{"formula": "triclinic InAs7O12", "sg": "P1, No. 1", "xc": "HSE06+D3(BJ)", "remark": "doubtful", "reciprocal of the direction-averaged inverse hole effective mass [m_0]": 2.471}